DFT results

Compound  Space group  Case  Method  Remark  Result
ordered Ga0.2Al0.8P0.8As0.2  No. 160  -  DFT-PBEsol  -  lowest optical phonon at the zone centre (negative if imaginary) 55.46 cm⁻¹; mean lattice thermal conductivity at 300 K 39.95 W/(m K); lattice thermal conductivity across the c axis at 300 K 47.41 W/(m K); lattice thermal conductivity along the c axis at 300 K 25.02 W/(m K); mean lattice thermal conductivity at 300 K with a single isotope of each element 40.35 W/(m K)
NaBC  No. 194  +3% (0001) biaxial strain, out-of-plane dimension fixed  DFT-HSE06  -  calculated smallest direct gap 1.955 eV
Ca3ZnAg2  No. 123  -  DFT (LDA)  -  density of states within about 0.2 eV of the Fermi level 0.761 states/eV per atom
LaLuCu2O2Se2  No. 99  -  MACE-MPA-0 (machine-learned potential)  -  elastic constant C11 134.7 GPa; elastic constant C12 24.34 GPa; elastic constant C13 34.81 GPa; elastic constant C33 73.07 GPa; elastic constant C44 -61.83 GPa
Ag2LaYSe4  No. 10  -  MACE-MPA-0 (machine-learned potential)  -  volume 26 Å³ per atom
ZrCu5P  No. 123  -  DFT-r2SCAN  -  volume 14 Å³ per atom
SnSiO4  I-4  -1.2% uniaxial strain along [100]  SCAN  -  calculated smallest direct gap 4.105 eV
Na3Ba3P2Sb  No. 189  -  DFT-r2SCAN  -  lowest optical phonon at the zone centre (negative if imaginary) 56.67 cm⁻¹
Na4BaP2  No. 166  -  PET-MAD-S 1.6 (machine-learned potential)  -  shear modulus (Hill average) 20.85 GPa; Young's modulus (Hill average) 51.11 GPa; elastic constant C11 67.98 GPa; elastic constant C12 22.03 GPa; elastic constant C13 11.93 GPa; elastic constant C33 55.26 GPa
L12 ZrAl3  -  under an applied pressure of 12 GPa  DFT-PBEsol  without LO-TO splitting  top optical phonon 382 cm⁻¹
Ca3TaO4  No. 13  -  DFT-HSE06  doubtful: a missing or small moment may come from starting with too little spin, or none  calculated band gap 0.0 eV
SnTiPtSe6  R3  -  DFT (LDA)  doubtful: it relaxed to a cell whose proportions differ from the given one's by over 8%  energy of formation -0.6 eV per atom
Lu3AsS2  P-3m1  -  r2SCAN+SOC  -  density of states within about 0.2 eV of the Fermi level 0.334 states/eV per atom
ordered Hf0.5Zr0.5O2  No. 7  under biaxial strain of +1% in the (001) plane  PET-OMat-S+D3(BJ) (machine-learned potential)  -  energy relative to the unstrained cell 3.001 meV/atom; mean in-plane stress, positive in tension 4.277 GPa
BaHg2  No. 74  -  DFT-r2SCAN  without LO-TO splitting  top optical phonon 101 cm⁻¹
BSe  No. 166  under biaxial strain of +1.6% in the (0001) plane  PET-MAD-S 1.6+D3(BJ) (machine-learned potential)  without LO-TO splitting  top optical phonon 1004 cm⁻¹
YPd6Al  No. 123  -  DFT-HSE06  -  density of states within about 0.2 eV of the Fermi level 0.413 states/eV per atom
WCoCu  No. 44  -  optB88-vdW  -  density of states within about 0.2 eV of the Fermi level 0.665 states/eV per atom; mean Fermi velocity 3.682 10⁵ m/s
IrCd2  No. 225  -  DFT-r2SCAN  -  density 10.88 g/cm³; mean distance to the nearest neighbour 2.745 Å; lattice constant a 6.339 Å; mean distance from the Cd site to its 4 nearest neighbours 2.745 Å
Hf4RhAg  P4/mmm  -  HSEsol  -  density of states within about 0.4 eV of the Fermi level 0.433 states/eV per atom
SnZrCl6  No. 148  -  DFT-r2SCAN  doubtful: two programs disagree under PBEsol  hole mass (harmonic mean over directions) 1.584 m_e
AlNbO4  F-43m  -  DFT-PBEsol  doubtful  hole mass (harmonic mean over directions) 2.308 m_e
Sb4Se3  No. 62  -  DFT (LDA)  -  energy of formation -0.1 eV per atom
Ba2RhTaO6  No. 225  -  DFT-PBEsol  -  shear modulus (Hill average) 99.93 GPa; Young's modulus (Hill average) 253.6 GPa; elastic constant C11 358.8 GPa; elastic constant C12 95.09 GPa; elastic constant C44 82.93 GPa